First-principles data

LaPt3Ga2 in P6/mmm by r²SCAN => net magnetic moment μ 0.00 μB per atom
Y23Fe8SbO48 in P1 by r²SCANh (remark: the magnetic order is undecided) => net magnetic moment μ 0.38 μB per atom
Y23HfTaMo3O48 in P1 by r²SCAN => net magnetic moment μ 0.00 μB per atom
NaReN2 in P63/mmc by r²SCAN+rVV10 => net magnetic moment μ 0.00 μB per atom
LiB28N28 in P-1 by r²SCAN+D4 (remark: the magnetic order is undecided) => net magnetic moment μ 0.02 μB per atom
Mo2SiSe2S4 in Cmm2 by r²SCAN+rVV10 => net magnetic moment μ 0.00 μB per atom
BiIn2O3ClF2 in Pbcm by r²SCAN+rVV10 => net magnetic moment μ 0.00 μB per atom
MgPdTeO6 in P312 by HSE06 => net magnetic moment μ 0.00 μB per atom
Hf3NbO in Pm-3m by r²SCAN => net magnetic moment μ 0.00 μB per atom
palladium(II) selenide in P42/mmc by HSE06 => net magnetic moment μ 0.00 μB per atom
Hf2Ta2Ni4ZnSn3 in P-42m by r²SCAN => net magnetic moment μ 0.00 μB per atom
MgPt2Al2 in I4/mmm by PBEsol => net magnetic moment μ 0.00 μB per atom
Ta4N5 in I4/m by r²SCAN => net magnetic moment μ 0.00 μB per atom
Li6LaYAs4 in P-3m1 by optB86b-vdW => net magnetic moment μ 0.00 μB per atom
Sr5Ta4O15 in P-3m1 by r²SCAN+rVV10 => net magnetic moment μ 0.00 μB per atom
Ba2Sr2Ni8V7MoO32 in C2 by r²SCAN+U => net magnetic moment μ 0.00 μB per atom
Ba2IrO4 in C2/c by r²SCAN (remark: the magnetic order is undecided) => net magnetic moment μ 0.05 μB per atom
barium cyanamide in R-3m by HSEsol => net magnetic moment μ 0.00 μB per atom
Mg5Sn2Se3I8 in P-3m1 by r²SCAN+rVV10 => net magnetic moment μ 0.00 μB per atom
CaTb3Y12N16 in R3m by r²SCAN (remark: 4f moments left out) => net magnetic moment μ 0.00 μB per atom
Mg3In6SnTe6I8 in P3m1 by r²SCAN+rVV10 => net magnetic moment μ 0.00 μB per atom
K2Ba10Si4O19 in P4/m by r²SCAN => net magnetic moment μ 0.00 μB per atom
lithium borocarbide in I4/mcm by r²SCAN+rVV10 => net magnetic moment μ 0.00 μB per atom
orthorhombic dicalcium silicide in Pnma by r²SCAN => net magnetic moment μ 0.00 μB per atom
Hf6Hg4C5 in P-3m1 by r²SCAN => net magnetic moment μ 0.00 μB per atom
Ti4MnCu3Cd2 in P4mm by r²SCAN => net magnetic moment μ 0.00 μB per atom
CsNaHf2Ta32Bi4 in P4mm by r²SCAN+rVV10 => net magnetic moment μ 0.00 μB per atom
LiSbO2 in C2/c by optB86b-vdW => net magnetic moment μ 0.00 μB per atom
AgCuCdSiTe4 in I-4 by HSE06+D3 => net magnetic moment μ 0.00 μB per atom
Ag2MgSiSe3S in Cm by r²SCAN => net magnetic moment μ 0.00 μB per atom
NaInGeO4 in Pnma by r²SCAN => net magnetic moment μ 0.00 μB per atom
NiHfF7 in P212121 by r²SCAN+rVV10 (remark: the magnetic order is undecided) => net magnetic moment μ 0.33 μB per atom